Computed values

alpha′-FeCo; phonons alone in PBEsol, with the spins held in order, at 300 K; phonon-limited electrical resistivity at 300 K 2.45 μΩ cm; phonon-limited electron MFP at 300 K 59.9 nm [experimental value: FeCo (phase not stated): resistivity 7 μΩ cm (298 K)]
ScCu3Ga2 (space group P63/mmc); DFT (r2SCAN); computed electronic band gap 0.00 eV
La3MgBi5 (space group P63/mcm), (0001) surface; r²SCAN+rVV10; surface formation energy 0.71 J/m2
red copper oxide (space group Pn-3m), temperature: 300; hybrid DFT (HSE06); phonon thermal conductivity in the direction of highest conductivity at 300 K from HSE06 Boltzmann transport calculations 8.02 W/m·K; directionally averaged lattice thermal conductivity κ_L of the isotopically pure crystal at 300 K from the HSE06 phonon BTE 8.15 W/m·K; four-phonon scattering fraction for heat-carrying phonons at 300 K (BTE, HSE06) 22.8 %; cutoff MFP giving half of the total lattice thermal conductivity at 300 K by the BTE with the HSE06 hybrid functional 12.8 nm; lattice thermal conductivity κ_a at 300 K (Boltzmann transport, HSE06 hybrid functional) 8.02 W/m·K; κ_ph,b (300 K, HSE06 BTE) 8.02 W/m·K [experimental value: thermal conductivity 5.58 W/(m K) (299.6 K, 99.96% pure, large single crystal)]
YRh4Ge2(102) surface (space group Pnma); DFT (r2SCAN); surface formation energy 1.75 J/m2
P2Te3 (space group P21/c); HSE06+D3; enthalpy of formation 0.14 eV per atom
Sc2Mg3Ag3 (space group R3m); DFT (r2SCAN); theoretical density 5.16 g cm⁻³; decomposition energy ΔE_d (compound minus competing phases) 3 meV per atom; cohesive energy per atom 2.93 eV per atom; DOS at the Fermi level 0.67 per eV per atom
Ti2Pd3Pt3 (space group P63/mmc); DFT (r2SCAN); enthalpy of formation -0.81 eV per atom